| crystal | symmetry | functional | electron effective mass [m₀] |
|---|---|---|---|
| Ag2AlGaTe4 | P21 | PBEsol | 0.09 |